Computed values

When a neutral Ir-on-Re antisite (site 1 of 2) in Re3Ir (I4/mmm) (32-atom cell) is calculated with PBEsol, the density of states within about 0.4 eV of the Fermi level is 0.777 states/eV per atom.

We ran PBE+D3(BJ) on a 2D sheet of In₆Se₃Te₂S (Cm, No. 8) (layer number N = 1) (remark: doubtful) and found that its ionization energy is 5.71 eV.

When the (100) surface of rutile WO2 (P42/mnm) (10.0 Å film) is calculated with WC, the work function is 5.77 eV. Measurements on WO2 (P21/c) find a work function of 4.95 eV.

We ran LDA on a slab cut parallel to the (101̄0) plane of Al₅GaN₆ (thickness ≈ 9 Å, indexed as {11-20} in the underlying hexagonal cell, In substituted for the outermost Al) and found that its electron affinity is 4.32 eV.

We ran PBEsol on a neutral tin vacancy (V_Sn) in kesterite CZTS (32-site supercell, all Δμ = 0 relative to the elemental phases) and found that its defect formation energy is 3.26 eV.

We ran r2SCAN on a neutral platinum vacancy (V_Pt) (next to 2 S and 4 Se) in SnPt₃SSe₇ (Pm, No. 6) (simulation box of 24 atoms) and found that its density of states within about 0.4 eV of the Fermi level is 0.298 states/eV per atom.

We ran PBEsol on ScInN2 (R-3m) (remark: without LO-TO splitting) and found that its top optical phonon is 582 cm-1.

We ran RPBE on K₂ReI₄Cl₂ (I4/mmm, No. 139) (remark: doubtful) and found that its mean electron mass is 0.99 m_e.

When ordered InP₀.₅As₀.₅ (P4̄m2, No. 115) is calculated with LDA, the computed gap between filled and empty levels is 0.000 eV.

When a slab cut parallel to the (0001) plane of LiHg₃ (roughly 7 Å in thickness, outermost Hg sites occupied by Au) is calculated with PBEsol, the mean distance to the nearest neighbour is 2.771 Å, the height between the outermost atoms is 4.826 Å and the distance from a replaced site to the nearest atom of the rest of the film is 2.679 Å.

When TiSiCO₆ (P2, No. 3) is calculated with PBEsol, the mean electron mass is 2.46 m_e.

When a 2D sheet of Bi₂InSbTe₆ (Cm, No. 8) (layer number N = 1) is calculated with r2SCAN+D3(BJ) (remark: doubtful), the ionization energy is 5.26 eV.